Computed values

InGaZnO4 (amorphous, quench rate = 270 K/ps), H atom (of a hydroxyl; nearest O at 0.973 and 2.20 Å; its O has In at 2.12 Å (which has 5 O), Zn at 2.17 Å (5 O), In at 2.37 Å (6 O)) at interstitial H (charge +1; as a hydroxyl; nearest metals Ga at 2.6 Å, Zn at 2.7 Å, In at 2.7 Å, In at 3.0 Å and In at 3.0 Å) | r²SCAN (remark: such values missed their lab check, which had only other elements; a learned potential made the glass; includes a lasting rearrangement of the glass) | ²H QCC (C_Q) 0.273 MHz | quadrupole asymmetry parameter η 0.02